Simulation summary

crystal; case; functional; remark; result
bulk BAs (F-43m) in which Ge substitutes for 3.12% of the As (N_Ge = 1.1×10²¹ cm⁻³); periodic dopants in charge state q = 0, undoped lattice parameters from r2SCAN, w/o SOC; TASK on r2SCAN geometries; not checked against measurements; dopant scattering potential for holes (rms matrix element times cell volume, between states 0.66 Å⁻¹ apart and 0.48 eV from the band edge) 60 eV Å³
As-doped γ-InSe (space group R3m), 6.25% As on the Se sublattice, 1.1×10²¹ cm⁻³; no SOC, bulk layered, periodic neutral dopants at the undoped r2SCAN+rVV10 lattice constants, 3m site beside 3 In, lower half of the layer in z; TASK on r2SCAN+rVV10 geometries; "not checked against measurements; another form is close in energy, and other methods may prefer it"; dopant scattering potential for holes (rms matrix element times cell volume, between states 0.37 Å⁻¹ apart and 0.61 eV from the band edge) 230 eV Å³